Computed values

the ligand redistribution WOCl4(g) + SiH2Cl2(g) → WH(O)Cl3(g) + SiHCl3(g) was studied in ωB97X-D3(BJ), where its length of the newly formed W–H bond in the first product equals 1.69 Å, its BO_Mayer(W–H) of the new bond in product 1 equals 0.91, its q_Hirshfeld(W) in product 1 equals 0.64 e, its length of the newly formed Si–Cl bond in the second product equals 2.03 Å, its BO_Mayer(Si–Cl) of the new bond in product 2 equals 1.22 and its partial atomic charge of silicon in the second product (Hirshfeld method) equals 0.35 e.

an Ru atom dissolved interstitially in amorphous HfSiO4 (Fermi level in the centre of the gap) was studied in PBEsol on r2SCAN geometries (remark: not checked against measurements; a learned potential made the glass; this method may prefer other sites), where its energetically favored charge state equals 1 e.

Within PW6B95-D3(BJ)//ωB97X-D3(BJ), the gas-phase abstraction MoF6 + CH3 → MoF5 + CH3F (remark: the same calculation in ωB97M-V missed its lab check on transition metals' reaction enthalpies) is found to have a ΔH_rxn at 298 K of -113.7 kJ mol⁻¹.

A hydroxyl's H at interstitial H (charge +1) in amorphous In-Ga-Zn oxide (In:Ga:Zn = 1:3:2) was studied in r2SCAN (remark: such values missed their lab check, which had only other elements; a learned potential made the glass), where its average absolute value of C_Q(²H) across 21 sites equals 0.244 MHz, its magnitude of the ²H NQCC C_Q, lowest of 21 sites equals 0.163 MHz, its maximum magnitude of the ²H quadrupolar coupling constant C_Q over 21 sites equals 0.297 MHz, its 1σ dispersion in the magnitude of C_Q (e²qQ/h) for ²H over 21 sites equals 0.043 MHz, its mean abs(C_Q) for ²H over the 4 sites whose O is coordinated to 1 In + 1 Ga equals 0.224 MHz and its size of the quadrupole coupling C_Q of ²H (mean over the 3 sites where its O is bonded to 1 In, 1 Ga and 1 Zn) equals 0.261 MHz.

A (210)-oriented surface of NiAl (nickel monoaluminide) (space group Pm-3m) (vicinal of (110), no reconstruction, lowest-energy step termination at mid-range μ in PBEsol, lowest CN = 8 (Al), Al step excess of +0.5 atoms per period over bulk and terrace contributions) was studied in RPBE on rescaled PBEsol geometries (remark: not checked against measurements), where its surface formation energy (chemical potentials midway between the pure elements' limits) equals 1.7 J m-2.

Cu on the Si site at the (101) twin boundary in MnP-type NiSi (one segregated atom for every 1.01 nm² of boundary) was studied in PBEsol (remark: not checked against measurements), where its solute segregation energy to the energetically preferred site from a substitutional site in bulk NiSi (negative if bound) equals -0.10 eV.

A defect pair of B substituting for Si and H in an interstitial position in quartz (silicon(IV) oxide) (space group P3221) (total spin moment of 1 μB in the -1 charge state and 0 μB in the -2 charge state) was studied in DD-r2SCAN + one-dimensional multiphonon theory with HSE06 coupling (remark: one charge is never the lowest (negative U); it has rearranged away from the named sites; the pair isn't bound at some charges; one vibration describes it poorly; the repulsion is overstated; depends on where the coupling is taken; such values missed their lab check badly, and real capture can be far faster), where its electron trapping cross-section at 300 K, direct multiphonon mechanism, trap charge -1 before capture equals 6.5e-18 cm².

The reaction N-AlEt2* + H → N-AlEt* + C2H6 (ligand's removal by a hydrogen atom; following N-H* + AlEt3 → N-AlEt2* + C2H6; the grafted Al is bonded to one N and one NH2 of the surface) on AlN(10-10) surface with every top-layer Al capped by one NH2 and every top-layer N capped by one H (periodic surface cell, 0.93 nm²) was studied in transition-state theory on HSE06-D3(BJ)//r2SCAN+rVV10 (remark: not checked against measurements), where its log10(rate/s⁻¹) per free site from the gas at 1 Torr, 100 °C equals -4.0, its log10(rate/s⁻¹) per free site from the gas at 1 Torr, 200 °C equals -2.1, its log10(rate/s⁻¹) per free site from the gas at 1 Torr, 300 °C equals -0.8 and its log10(rate/s⁻¹) per free site from the gas at 1 Torr, 400 °C equals 0.1.

The band of the bend of OH bonded to two Hf (the 3rd highest in wavenumber of 5 such; 3 modes per cell) on amorphous HfO2 with 6.7 OH/nm² (supercell cross-section 1.2 nm²) was studied in PBEsol (remark: not checked against measurements; one small patch, and a learned potential made the glass), where its IR intensity per cell with the field normal to the surface equals 42 km/mol.

Within rev-vdW-DF2, a layer of adsorbed SiH on Si-terminated TiSi(210) (lattice parameters b < c < a) (cell cross-section 0.97 nm^2) (remark: at best metastable in rev-vdW-DF2) is found to have a work function of the adsorbate-covered surface at 16.4 per nm² of 4.87 eV and an average QTAIM (Bader) charge per adsorbate at 16.4 nm⁻² of -0.18 e.

Co in an interstitial position in 4H-carborundum (4H polytype, charge 0, spin 1/2, about Cs symmetry, nucleus: C with 4 Si at 1.88 to 1.89 Å, 4.76 Å from the atom with the most spin, mean of 2 alike) was studied in r2SCAN on HSE06 geometries (remark: this charge is never the stable one), where its Voronoi spin population of the atom equals 0.012 electrons.

Within PBE0-D3(BJ), the gas-phase reaction Mo(NtBu)2(OiPr)2 → Mo(NtBu)2(OiPr) + OiPr (remark: not checked against measurements) is found to have a bond dissociation enthalpy, ΔH_298 of 378.0 kJ mol⁻¹ and an entropy of reaction, ΔS_rxn (T = 298 K, P = 1 bar) of 212 J/(mol K).

the reaction CH2NH2* → CH2* + NH2* on Al/Sc-terminated Al3Sc(111) was studied in harmonic transition-state theory on rev-vdW-DF2 (remark: this method missed its lab check on barriers), where its log10 k_f(200 °C) in s⁻¹ equals 1.8, its log10 k_f(300 °C) in s⁻¹ equals 3.8, its log10 k_f(400 °C) in s⁻¹ equals 5.2 and its log₁₀(k_−1/s⁻¹), reverse step, per site with θ = 1 for each reacting adsorbate, T = 300 °C equals -6.2.

Within r2SCAN, P in an interstitial position in Si2ON2 (disilicon dinitride oxide) (space group Cmc21) is found to have a minimum P–O interatomic distance in charge state +3 of 1.73 Å, a minimum P–O interatomic distance in charge state +2 of 1.81 Å, a minimum P–N interatomic distance in charge state +1 of 1.95 Å, a minimum P–O interatomic distance in charge state 0 of 1.53 Å, a minimum P–O interatomic distance in charge state -1 of 1.58 Å and a minimum P–Si interatomic distance in charge state -3 of 2.28 Å.

Within HSE06 ΔSCF on r2SCAN+rVV10 geometries, an O atom (in a molecule with no bond to the surface; bonded to C; accepting 3 H bonds from O) of intact adsorbed hexafluoroacetylacetone (enol) on hydroxylated α-Al2O3(0001) slab carrying 15.3 bridging OH groups per square nanometer of surface (0.73 nm⁻² coverage) (remark: its lab check passed, but had no case like this; at best metastable, as a reacted form is lower; less sure, as electrons probably drifted into a level that the hole pulls down; a charge-transfer final state, so the main line may lie higher) is found to have an O 1s core-electron binding energy (CEBE) from the adsorbate-free substrate's vacuum level on a scale anchored to one measured line of 537.48 eV and a ΔBE(O 1s) vs. the substrate peak of 3.33 eV.

Within PBE0-D3(BJ), the gas-phase reaction MoCl(OH)4 → MoCl(OH)3 + OH (remark: not checked against measurements) is found to have a bond dissociation enthalpy, ΔH_298 of 299.7 kJ mol⁻¹ and an entropy of reaction, ΔS_rxn (T = 298 K, P = 1 bar) of 156 J/(mol K).